Simulation summary

* KPbIrH$_{6}$ (P3m1): r²SCAN (remark: without LO-TO splitting) highest-frequency Γ mode without LO–TO splitting 2058 1/cm
* Li$_{2}$NaInCl$_{6}$ (R3): PET-OMat-S (machine-learned potential) (remark: without LO-TO splitting) highest-frequency Γ mode without LO–TO splitting 267 1/cm
* SiH3I (Pmn21), at 1.5 GPa: HSE06+D3 (remark: without LO-TO splitting) highest-frequency Γ mode without LO–TO splitting 2280 1/cm
* Bi2In2S5O (P1), -0.75% biaxial strain in the (010) plane: r²SCAN (remark: without LO-TO splitting) highest-frequency Γ mode without LO–TO splitting 472 1/cm
* PdZnAgCu (P4mm): GGA-PBEsol (remark: without LO-TO splitting) highest-frequency Γ mode without LO–TO splitting 213 1/cm
* YZnNiGe$_{2}$ (I$\bar{4}$m2): GGA-PBEsol (remark: without LO-TO splitting) highest-frequency Γ mode without LO–TO splitting 267 1/cm
* NbNi$_{2}$Si$_{2}$ (I4/mmm): r²SCAN (remark: without LO-TO splitting) highest-frequency Γ mode without LO–TO splitting 549 1/cm
* NiAs-type scandium monotelluride (P6$_{3}$/mmc), +2% uniaxial strain along [1-100]: PET-MAD-S 1.6 (machine-learned potential) (remark: without LO-TO splitting) highest-frequency Γ mode without LO–TO splitting 210 1/cm
* Hg4ZnSeTe4 (R3m): PET-OMAD-S (machine-learned potential) (remark: without LO-TO splitting) highest-frequency Γ mode without LO–TO splitting 181 1/cm
* PbBrI (R$\bar{3}$m): rVV10 (remark: without LO-TO splitting) highest-frequency Γ mode without LO–TO splitting 131 1/cm
* ScRh$_{2}$NiB (P4/mmm), +1.5% biaxial strain in the (110) plane: HSE (remark: without LO-TO splitting) highest-frequency Γ mode without LO–TO splitting 554 1/cm
* yttrium sulfide (C2/m), on the lattice of Sc2S3: PET-OMat-S (machine-learned potential) (remark: without LO-TO splitting) highest-frequency Γ mode without LO–TO splitting 378 1/cm